{"formula": "Mg₃Hf₄NbN₈ (magnesium hafnium niobium nitride)", "sg": "P4̄m2", "xc": "r2SCAN", "E_f [eV/atom]": -1.66}